Calculated properties

| formula | space group | case | theory | remark | energy of substitution [eV] |
|---|---|---|---|---|---|
| Ge2SiN4 | R3m | Ge-site In (4-fold site), 1-in-8 replacement | GGA-PBEsol | - | 2.88 |
| germanium | - | substitutional N, 1-in-32 replacement | GGA-PBEsol | - | 1.92 |
| TiNiSi4 | R-3m | Ni-site Al, 1-in-4 replacement | GGA-PBEsol | - | 3.32 |
| TaTi7Si8 | Pmmm | Mg substituting for Ti (site 5 of 5), 1 in 14 | MACE-MPA-0 (machine-learned potential) | - | 1.39 |
| Na2SnWO6 | R-3 | W-site Nb, 1-in-4 replacement | BLYP | doubtful: it includes the strain energy of another functional's geometry | 0.23 |
| Sn2Si | Imma | Al substituting for Sn (next to 4 Sn), 1 in 20 | GGA-PBE | doubtful: it relaxed to a cell whose proportions differ from the given one's by over 8% | 0.12 |
| CaBe2Ge2 | P4/nmm | Hf substituting for Ca, 1 in 8 | GGA-PBEsol | doubtful: it includes the strain energy of another functional's geometry | 1.62 |
| SnSi2CGe2 | P1 | P substituting for C (3-fold site), 1 in 6 | PET-OMat-S (machine-learned potential) | - | -2.39 |
| vacancy-ordered double perovskite rubidium hexabromostannate | - | Rb-site K, 1-in-8 replacement | r²SCAN | - | 0.22 |
| Al3P2As | P3m1 | P-site Se (site 4 of 4), 1-in-16 replacement | LAK | doubtful: it includes the strain energy of another functional's geometry | 1.29 |
| bcc Fe | Im-3m | Ni substituting for Fe, 1 in 32 | GGA-PBEsol | - | 0.34 |
| tungsten diselenide | - | W-site vanadium in a sheet, 1-in-12 replacement | GGA-PBE | doubtful: it includes the strain energy of another functional's geometry | -0.27 |
| CdInAlO4 | Imma | Ga substituting for Cd, 1 in 4 | PW91 | doubtful: it includes the strain energy of another functional's geometry | -0.18 |
| fluorite-type nickel disilicide | - | Ni-site Fe, 1-in-16 replacement | r²SCAN | doubtful | -0.36 |
| Hf2ZrTiN4 | I4/mmm | N-site Se (next to 2 Hf, 2 Ti and 2 Zr), 1-in-16 replacement | GGA-PBE | doubtful: it includes the strain energy of another functional's geometry | 4.33 |
| BaAlSiH | P3m1 | Al-site Ti, 1 in every 9, with +0.5% equibiaxial strain parallel to (0001) in the ordered crystal's frame | PBE+rVV10L | doubtful: it includes the strain energy of another functional's geometry | 1.09 |
| vanadium disilicide | P3_112 | Si-site Zn, 1-in-18 replacement | r²SCAN | - | 0.97 |
| VTaC2 | R-3m | Ta-site Nb, 1-in-7 replacement | AM05 | doubtful: it includes the strain energy of another functional's geometry | 0.33 |
| Mo4S3Se2Te3 | Cm | Te-site I (site 3 of 3), 1-in-6 replacement | PBE+D3(BJ) | - | 0.53 |
| MoNiP | P-62m | Ni-site Cu, 1-in-9 replacement | r²SCAN | doubtful: it includes the strain energy of another functional's geometry | 1.07 |
| SrAuSi3 | I4mm | Cd substituting for Au, under +0.75% of biaxial strain in the (001) plane (on the ordered crystal's own axes), 1 in 9 | MACE-MPA-0 (machine-learned potential) | - | 1.50 |
| PbMnI4 | R-3m | I-site Br (next to 3 Mn), 1-in-16 replacement | MACE-MPA-0+D3(BJ) (machine-learned potential) | - | -0.33 |
| LiMgPdHg | F-43m | Hg-site Au, 1-in-8 replacement | PET-OMAD-S (machine-learned potential) | - | -0.07 |
| 6R-calcium disilicide | - | Si-site As (site 1 of 2), 1-in-16 replacement | r²SCAN | doubtful: it includes the strain energy of another functional's geometry | 0.17 |